Simulation summary

Crystal & Space group & Case & Method & Result \\
\hline
HfWNb2C4 & #47 & - & optB88-vdW & near-Fermi-level density of states (DOS, window half-width ≈ 0.2 eV) 0.344 states/eV per atom \\
tetragonal ZrAgSn & I4mm, no. 107 & - & HSE06 & near-Fermi-level density of states (DOS, window half-width ≈ 0.2 eV) 0.502 states/eV per atom; average Fermi velocity 5.618 10⁵ m/s \\
ScZrRuFe & F-43m & -1.5% biaxial strain in the (001) plane & HSE06 & near-Fermi-level density of states (DOS, window half-width ≈ 0.2 eV) 0.374 states/eV per atom; average Fermi velocity 7.336 10⁵ m/s; total energy per atom referenced to zero strain 8.224 meV per atom; direction-averaged in-plane stress σ$_{ip}$ (positive for tension) -5.675 GPa \\
tetragonal Zr$_2$RuIn & P4/mmm, no. 123 & - & HSE06 & near-Fermi-level density of states (DOS, window half-width ≈ 0.2 eV) 0.608 states/eV per atom; average Fermi velocity 3.297 10⁵ m/s \\